Simulation summary

With r²SCAN, we obtain for PbGd2TiO6 (space group Cmc21, no. 36) a density of 7.14 g/cm³, an energy above competing phases of 89 meV/atom and a cohesive energy of 6.35 eV/atom.
With r2SCAN+rVV10, we obtain for Sr4Ni11O25 (space group P-1, no. 2) a density of 5.08 g/cm³, an energy above competing phases of 49 meV/atom, a cohesive energy of 4.78 eV/atom and a states at Fermi level of 0.18 per eV per atom.